DFT results

orthorhombic Pd8CuGe2 (Immm); r2SCAN; ΔE_f -0.33 eV/atom
Sc3Mn2IrGe3 (Amm2); TPSS (remark: doubtful: it includes the strain energy of another functional's geometry); ΔE_f -0.72 eV/atom
HfTi2GeO8 (Immm); r2SCAN; ΔE_f -3.01 eV/atom
CaPtGe (P-62m); rev-vdW-DF2 (remark: doubtful: it includes the strain energy of another functional's geometry); ΔE_f -0.82 eV/atom
tetragonal BaAg4As2 (P42/mnm); PBEsol; ΔE_f -0.35 eV/atom
LaYInGa (F-43m); rMS-RPBEl (remark: doubtful: it includes the strain energy of another functional's geometry); ΔE_f -0.57 eV/atom
LaPtAuGa2 (P4/nmm); PET-OMAD-S (machine-learned potential); ΔE_f -0.85 eV/atom
SrAu2Cu (R-3m); HSE06 (remark: doubtful: it includes the strain energy of another functional's geometry); ΔE_f -0.44 eV/atom
cubic cadmium peroxide (Pa-3); MACE-MPA-0 (machine-learned potential); ΔE_f -0.71 eV/atom
tetragonal MgZr2ScRu2 (I4mm); optB86b-vdW (remark: doubtful: it includes the strain energy of another functional's geometry); ΔE_f -0.41 eV/atom
orthorhombic Ba2Cu2SO3 (Fmmm); HSE06; ΔE_f -1.30 eV/atom
rhombohedral Ba2SrLu4O9 (R32); SevenNet-l3i5 (machine-learned potential); ΔE_f -3.27 eV/atom
orthorhombic AgInTeS (I212121); PET-MAD-S 1.6 (machine-learned potential); ΔE_f -0.46 eV/atom
MgV2Ir3 (P4/mmm); r2SCAN; ΔE_f -0.53 eV/atom
monoclinic KLiCd3O4 (Cm); PBEsol; ΔE_f -1.25 eV/atom
orthorhombic TaNb2Ru3GeSi2 (Amm2); PBEsol; ΔE_f -0.59 eV/atom